Within r²SCAN+rVV10 on rescaled r²SCAN geometries, one C atom captured by the Ta monovacancy in TaB₂ [P6/mmm, hexagonal] (3 B neighboring C, with off-lattice displacement of host B) (remark: not checked against measurements; the real crystal is probably full of vacancies, unlike this ideal one) is found to have a binding energy E_b between the vacancy and the C interstitial (zero-point vibrations omitted, positive if binding is favourable) of 1.03 eV and a zero-point-corrected vacancy binding energy E_bind of interstitial C (ZPE from r2SCAN, positive when binding is favorable) of 1.04 eV. One C atom captured by the Si monovacancy in NiSi₂ [Fm-3m, cubic] (4-fold Si-coordinated C, one Ni atom transferred from the Ni to the Si sublattice) was studied in PBEsol on rescaled r²SCAN geometries (remark: not checked against measurements), where its binding energy E_b between the vacancy and the C interstitial (zero-point vibrations omitted, positive if binding is favourable) equals 0.96 eV and its zero-point-corrected vacancy binding energy E_bind of interstitial C (ZPE from r2SCAN, positive when binding is favorable) equals 0.97 eV. One C atom captured by the N monovacancy in Ta₅N₆ [P6₃/mcm, hexagonal] (C coordinated by 5 Ta and 1 N) was studied in r²SCAN+rVV10 on rescaled r²SCAN geometries (remark: not checked against measurements; the real crystal is probably full of vacancies, unlike this ideal one), where its binding energy E_b between the vacancy and the C interstitial (zero-point vibrations omitted, positive if binding is favourable) equals 5.35 eV and its zero-point-corrected vacancy binding energy E_bind of interstitial C (ZPE from r2SCAN, positive when binding is favorable) equals 5.36 eV. One C atom captured by the W monovacancy in WSi₂ [I4/mmm, tetragonal] (nearest neighbors of C: 5 Si) was studied in r²SCAN (remark: not checked against measurements), where its binding energy E_b between the vacancy and the C interstitial (zero-point vibrations omitted, positive if binding is favourable) equals 1.97 eV and its vacancy trapping energy of interstitial carbon with zero-point correction (positive when trapping is favorable) equals 1.98 eV. One C atom captured by the N monovacancy in HfN [Fm-3m, cubic] (nearest neighbors of C: 6 Hf) was studied in RPBE on rescaled r²SCAN geometries (remark: not checked against measurements), where its binding energy E_b between the vacancy and the C interstitial (zero-point vibrations omitted, positive if binding is favourable) equals 5.82 eV and its zero-point-corrected vacancy binding energy E_bind of interstitial C (ZPE from r2SCAN, positive when binding is favorable) equals 5.83 eV.